Calculated properties

With PBEsol, we obtain for a neutral Nb antisite on the Si site (NbSi) (site 1 of 3) in NbTi₂Si₃C₆ (No. 156) (48-atom simulation cell, with respect to the elemental phases) a formation enthalpy of 0.75 eV.
Calculations on a neutral Ta antisite on the Ti site (TaTi) in Ta₂TiC₃ (No. 164) (48-atom simulation cell, with respect to the elemental phases) with PET-OMat-S (machine-learned potential) yield a formation enthalpy of 0.31 eV.
With MACE-MPA-0 (machine-learned potential), we obtain for a neutral H interstitial in BaCuGa3 (I4mm) (25-atom cell, from the pure elements) a formation enthalpy of -0.14 eV.
With HSE06, we obtain for a neutral S monovacancy (VS) (site 4 of 4) in ordered Cd₀.₈Zn₀.₂S₀.₈Te₀.₂ (No. 8) (30-atom simulation cell, with respect to the elemental phases) (remark: doubtful: it includes the strain energy of another functional's geometry) a formation enthalpy of 3.34 eV.